Calculated properties

formula; symmetry; system; functional; result
Ti₅In₃; #65; -; HSE; mean atomic volume 19 A^3/atom
Sn₂SiGe₂; #160; under 8 GPa; r2SCAN+SOC; theoretical energy band gap 0.0 eV
RuPdZn2; Fm-3m; -; PBEsol+SOC; theoretical energy band gap 0.0 eV
CuZn₃Te₄; #215; +2% isotropic strain within the (110) plane; r²SCAN; mean atomic volume 28 A^3/atom